Within r2SCAN+rVV10, the reaction AlCl3 → AlCl2* + Cl* (dissociative adsorption) on bare Si(100)-p(2×2) with buckled dimers (1.18 nm² surface cell) is found to have a length of the new Al-Si bond in the product of 2.53 Å and a length of the new Cl-Si bond in the product of 2.08 Å.